DFT results

crystal  system  method  remark  base-10 logarithm of the uptake rate on Cu(111) relative to SiO<sub>2</sub> at 150 °C
bare Cu(111) versus amorphous SiO2 with 4.1 OH per nm²  initial uptake of HfCl4 after the inhibitor methanethiol (100 Pa; a layer with a one-molecule gap in each cell wherever it stays), precursor at 10 Pa  transition-state theory on rev-vdW-DF2//r2SCAN+rVV10 (no better than guessing on published processes)  this method missed its lab check on sticking probabilities; first steps on ideal surfaces, not a film's selectivity; one patch of a glass that a learned potential made; the slab has a lower form; this approach missed its lab check on selectivity  0.1